{"formula": "Bi2Se3", "sg": "Pnma", "case": "(100) surface, 11.6 Å film", "xc": "PBEsol+D3", "electron affinity [eV]": 4.3}
{"formula": "zirconium titanate(110)", "sg": "C2/m", "case": "11.0-Å-thick slab", "xc": "DFT (PBEsol)", "electron affinity [eV]": 3.8}